Calculated properties

crystal  space group  system  method  remark  result
bilayer of H-MoSeTe (Se-Mo-Te from the bottom) in AbA CbC stacking  -  stacking written from the bottom layer up, anion sites capitalized  rev-vdW-DF2  not checked against measurements; sensitive to the choice of valence shells  energy relative to AbA BaB stacking 31.61 meV per unit cell; interlayer spacing between the facing atomic planes 3.396 Å
SiH₂I adsorbed on the silicon-terminated (112) face of tetragonal WSi₂ already covered with 6.4 bromine atoms per square nanometer  -  1.24 nm² surface supercell  r2SCAN+rVV10//rev-vdW-DF2  the same calculation in rev-vdW-DF2 missed its lab check on clean surfaces; the surface itself rearranges; the layer rearranges into a higher form than its reference, and a lower one may exist; the layer has a lower arrangement that the search missed  formation energy (against SiH4(g), HI(g) and H2(g)) -0.39 eV
a-InGaZnO₄  -  O atom (bonded to 2 In, 1 Ga and 1 Zn; 2.85 Å from the defect) at an O vacancy (charge +2; the missing O was bonded to 2 Ga and 1 Zn; nearest metals Zn at 2.1 Å, Ga at 2.4 Å, Zn at 2.9 Å, Ga at 2.9 Å and In at 3.1 Å)  r²SCAN  not checked against measurements; a learned potential made the glass; without the cell's charged background, about 0.2 eV higher per unit of positive charge; with the core hole its sign may differ  initial-state O 1s binding-energy shift (relative to its element's mean in the defect-free film) 0.34 eV; initial-state O 1s binding-energy shift (relative to the same atom without the defect) 0.23 eV
monoclinic HfO2  P21/c  In on Hf's site next to La on Hf's site, charge -1, spin 1/2, about C1 symmetry, nucleus: O with 1 O at 2.12 Å and 3 Hf at 2.16 to 2.18 Å, with the most spin  HSE06  this charge is never the stable one  net p spin on the atom (in its PAW sphere) 0.421 electrons
gaseous Zr(OMe)4(OH2)  -  name: aquatetramethoxozirconium  G0W0@ωB97X-D3(BJ)//ωB97X-D3(BJ)  not checked against measurements  binding energy of occupied level 13 (counted from the highest, with levels of like energy grouped) 19.3 eV; binding energy of occupied level 14 (counted from the highest, with levels of like energy grouped) 21.5 eV; binding energy of occupied level 15 (counted from the highest, with levels of like energy grouped) 29.5 eV; binding energy of occupied level 16 (counted from the highest, with levels of like energy grouped) 32.9 eV; binding energy of occupied level 17 (counted from the highest, with levels of like energy grouped) 37.0 eV
ZrO₂(-111) (monoclinic, fluorinated surface, 18.0 F/nm²)  -  ligand transfer F* + BCl3 → Cl* + BFCl2, which hands Cl to a top Zr atom (originally bonded to 5 F and 3 O; already with 1 Cl in place of as many F), surface unit cell of 1.33 nm²  RPBE//r2SCAN+rVV10  r2SCAN+rVV10 missed its lab check on barriers; a lower path may exist; a surface atom is also pulled from its site; the starting surface has a lower form; the surface is metastable, as it has a lower form  activation barrier (from the adsorbed state) 0.42 eV; transition-state energy (relative to the separated reactants) 0.73 eV; reverse barrier (from the adsorbed products) 0.92 eV; overall barrier (largest rise from any state to a later one, desorption included) 0.73 eV
a-InGaZnO (In:Ga:Zn = 1:4:1)  -  17 non-hydroxyl O atoms (those within 4 Å of the defect) at an O vacancy holding two H (charge +2; as one H on metal and a hydroxyl; the missing O was bonded to 1 In, 1 Ga and 2 Zn; nearest metals Zn at 1.9 Å, Zn at 2.0 Å, Ga at 2.2 Å, In at 2.4 Å and Ga at 3.5 Å)  r²SCAN  not checked against measurements; a learned potential made the glass; the structure isn't a minimum in HSE06; without the cell's charged background, about 0.2 eV higher per unit of positive charge  mean initial-state O 1s binding-energy shift (relative to the same atoms without the defect) 0.07 eV
reaction MoHCp(CO)3* → MoH(cyclo[CCHCHCHCH])(CO)3* + H* on Mo(110) precovered with 9.1 CO per nm²  -  1.75 nm² surface supercell  r2SCAN+rVV10//rev-vdW-DF2  the same calculation in rev-vdW-DF2 missed its lab check on clean surfaces' barriers; the barrier may be too high, as the path starts above the reactants' lowest state; a lower path, on which other bonds change too, may exist; any barrier to entering the layer is left out  energy of the transition state relative to the gas-phase reactant -1.58 eV
clean (001) surface of monoclinic WO₃  -  ordered monolayer of the phosphonic acid C11H26NO3P (R-PO(OH)2 → RPO3H* + H*, R = 11-aminoundecyl, H* on a surface anion), 2-molecule cell, 3.69 molecules/nm²  BEEF-vdW on rev-vdW-DF2 geometries  this kind of calculation missed its lab check; such changes were mostly too negative; protons moved, so the layer isn't quite the equation's product  change in work function on coating (the step in the vacuum level, with no band bending) -1.72 eV
a single F adatom on Ag(100)  -  -  transition-state theory on PBEsol with r2SCAN+rVV10's prefactor  the same calculation in r2SCAN+rVV10 missed its lab check on barriers; only a scale, as the barrier is under 3 kT  rate per path of hopping in the easiest direction (250 °C) 9.6e+10 s⁻¹; rate per path of hopping in the easiest direction (400 °C) 1.8e+11 s⁻¹
InN (11-20) surface, otherwise clean  -  reaction H2O(g) + H* → OH* + H2(g) (exchange with a surface group; the molecule's H atom bonds to the surface group's H atom, and the rest of the molecule stays on the surface) at a surface In atom, surface cell area 1.40 nm²  r2SCAN+rVV10  not checked against measurements; a higher saddle may lie on the way; the barrier may be largely the molecule's release from another site; the saddle covers only part of the step  activation barrier (from the adsorbed state) 1.43 eV; transition-state energy (relative to the separated reactants) -0.11 eV; reverse barrier (from the adsorbed products) 0.05 eV; overall barrier (largest rise from any state to a later one, desorption included) 1.52 eV
θ-Al₂O₃  No. 12  N atom occupying an O lattice site, 3-fold Al-coordinated O site, mean distance 1.83 Å, total magnetic moment 1 μB for q = +2 and 0 μB for q = +1, metastable configuration for q = +1  DD-r2SCAN  -  transition level above valence band (+2/+1) 2.91 eV; transition level below conduction band (+2/+1) 5.74 eV
tetragonal-phase (P4mm) PbTiO₃ (001) capacitor with a SrO-ended SrRuO₃(001) lower electrode and an Ag(001) upper electrode, shorted  -  slab of 17 cation planes, TiO₂-terminated, cubic perovskite SrRuO₃ and fcc Ag strained to fit the film, sharp single-domain model, P directed toward the bottom interface after spontaneous reversal of the starting upward P  r2SCAN+rVV10  the same calculation in HSE06 missed its lab check; the top electrode is strained by up to 5.0%; sensitive to the k-mesh; carriers spilled into the film in r2SCAN+rVV10, so barriers and fields reflect a pinned band edge, not the interface  electron barrier (interface that the polarization points away from) 0.89 eV; electron barrier (interface that the polarization points toward) -0.32 eV; hole barrier (interface that the polarization points away from) 1.09 eV; hole barrier (interface that the polarization points toward) 2.30 eV
Al₂O₃/GaN(0001) with Al_Ga near the interface  -  GaN (0001) Ga-face against Al₂O₃, interface 1, 0.8 Å into GaN, site bonded to 3 N + 1 O  TASK  one site in one model; shallow levels aren't counted  stable charge across the gap of GaN 0.00 e
amorphous In-Ga oxide (In:Ga = 1:5)  -  O atom (bonded to 3 Ga; 3.89 Å from the defect) at an O vacancy (charge +2; the missing O was bonded to 3 Ga; nearest metals Ga at 1.9 Å, Ga at 2.2 Å, Ga at 2.8 Å, Ga at 3.0 Å and Ga at 3.3 Å)  LAK on r2SCAN geometries  such values missed their lab check; a learned potential made the glass; includes a lasting rearrangement of the glass; the sign means little, as η is near 1  quadrupole coupling C_Q of ¹⁷O 4.85 MHz
a-InGaZnO (In:Ga:Zn = 4:1:1)  -  11 O atoms (those within 4 Å of the defect) at an O vacancy (charge +2; the missing O was bonded to 2 In and 1 Ga; nearest metals Ga at 2.2 Å, In at 2.3 Å, In at 2.4 Å, Zn at 3.0 Å and In at 3.0 Å)  r²SCAN  not checked against measurements; a learned potential made the glass; includes a lasting rearrangement of the glass; without the cell's charged background, about 0.2 eV higher per unit of positive charge  mean initial-state O 1s binding-energy shift (relative to the same atoms without the defect) 0.14 eV